## parallel bilayer of WSi2N4 in AbBcBbA AbBcBbA stacking, anion sites in capitals, lowest plane first, at a biaxial strain of +4%
HSE06-D3(BJ) on r2SCAN+rVV10 geometries results
remark: not checked against measurements; sensitive to the layer spacing, which this method didn't relax
energy referenced to the AbBcBbA BcCaCcB stacking configuration: 111.42 meV per unit cell

## wurtzite AlN [P63mc], O on N's site next to Zr on Al's site, charge 0, spin 1, about Cs symmetry, nucleus: O with 3 Al at 1.82 to 1.97 Å and 1 Zr at 2.21 Å, part of the defect, 2.21 Å from the atom with the most spin
DFT-HSE06 results
remark: the ground state is unsure
¹⁷O Fermi contact term: -17.3 MHz
¹⁷O anisotropic HFCC A_aniso (A∥ = A_iso + 2A_aniso): -3.79 MHz
oxygen-17 quadrupole coupling constant (QCC): 1.73 MHz
quadrupolar asymmetry parameter ηQ: 0.57
N↑ − N↓ in the atom's Voronoi cell: 0.122 electrons
s-orbital spin population in the atom's PAW sphere: 0.004 electrons

## clean Pt(111), ordered monolayer of the carboxylic acid C12H24O3 (R-COOH → RCOO* + ½ H2, R = 11-hydroxyundecyl), packing density 5 molecules/nm², 1 per supercell
rev-vdW-DF2 results
remark: this kind of calculation missed its lab check; such tilts were far too large
angle between the chain axis and the surface normal: 33 degrees

## polar orthorhombic (Pca21) HfO2 with Y on 6.25% of the cation sites and compensating vacancies on 1.56% of the O sites, (001) film at -3% biaxial strain, one quasi-random Hf30Y2O63 cell, uniform polarization reversal with oxygen crossing the cation planes, through Pbcm
HSE06 on r2SCAN+rVV10 geometries results
remark: not checked against measurements
energy barrier for polarization reversal: 143.2 meV per formula unit

## OH-passivated Si(111) surface with every top Si atom bonded to one OH, recoil ejection of Si from the surface, Si pushed directly away from the surface along its normal, 4 Si-Si bonds holding it, 2.92 Å beneath the uppermost atom, 1.15 nm² cell at 0 K
DFT-r2SCAN results
remark: on a coarse k-mesh that may miss the band edges
calculated slab band gap before the recoil: 1.33 eV

## gaseous GeMeBr, name: bromo(methyl)germanium
binary-encounter-Bethe (BEB) theory on G0W0 levels//ωB97X-D3(BJ) results
remark: not checked against measurements
total electron-impact ionization cross section Q_ion(10 eV): 0.205 Å²
total electron-impact ionization cross section Q_ion(12 eV): 1.08 Å²
total electron-impact ionization cross section Q_ion(15 eV): 2.92 Å²
total electron-impact ionization cross section Q_ion(20 eV): 5.87 Å²
total electron-impact ionization cross section Q_ion(30 eV): 9.42 Å²
total electron-impact ionization cross section Q_ion(50 eV): 11.6 Å²

## amorphous oxide with a metal composition of In:Ga:Zn = 1:4:1, O atom (bonded to 3 Ga; 2.10 Å from the defect) at an O vacancy holding one H (charge -1; as H on metal; the missing O was bonded to 3 Ga; nearest metals Ga at 1.7 Å, Ga at 1.7 Å, Ga at 1.7 Å, Ga at 3.5 Å and Ga at 3.7 Å)
DFT-r2SCAN results
remark: such values missed their lab check; a learned potential made the glass; metals trap two of the electrons, and in HSE06 such forms are almost never as stable as charge +1
nuclear quadrupole coupling constant C_Q of ¹⁷O: 6.26 MHz
ηQ: 0.47

## non-crystalline In-Zn oxide of metal composition In:Zn = 2:1, O atom (neighbours Zn at 2.01 Å (which has 3 O), Zn at 2.02 Å (4 O), In at 2.24 Å (5 O), In at 2.28 Å (6 O); 2.65 Å from the defect) at an O vacancy with one H 2.7 Å away (charge -1; as H on metal; the missing O was bonded to 3 In and 1 Zn; the metals nearest to the vacant site are In at 1.5 Å, In at 2.1 Å, Zn at 2.2 Å, In at 2.4 Å and In at 3.7 Å)
r2SCAN ΔSCF results
remark: not checked against measurements; a learned potential made the glass; it may ionize in a larger cell; metals trap two of the electrons, and in HSE06 such forms are almost never as stable as charge +1; without the cell's charged background, about 0.2 eV higher per unit of positive charge
oxygen 1s core-level binding energy minus its mean value in the film without defects: -0.17 eV